Computed values

Within r2SCAN, with faces that PET-OMat relaxed and DFT didn't, double perovskite Ba2CaTeO6 is found to have a formation energy of a 5 nm particle, from slabs that a learned potential alone relaxed of -2.515 eV per atom.
NaTaN2 (space group R-3m) was studied in r2SCAN, with faces that PET-OMat relaxed and DFT didn't, where its formation energy of a 5 nm particle, from slabs that a learned potential alone relaxed equals -1.035 eV per atom.
orthorhombic lithium aluminum disulfide (space group Pna21, orthorhombic) was studied in r2SCAN, with faces that PET-OMat relaxed and DFT didn't, where its formation energy of a 5 nm particle, from slabs that a learned potential alone relaxed equals -1.382 eV per atom.
Within r2SCAN+rVV10, with faces that PET-OMat relaxed and DFT didn't, 1T-LiTiS2 (space group P-3m1) (face: (0 0 1)) is found to have a formation energy of a 5 nm particle, from slabs that a learned potential alone relaxed of -1.589 eV per atom.
monoclinic ZnRhF5 (space group C2/c, monoclinic) was studied in r2SCAN, with faces that PET-OMat relaxed and DFT didn't, where its formation energy of a 5 nm particle, from slabs that a learned potential alone relaxed equals -2.017 eV per atom.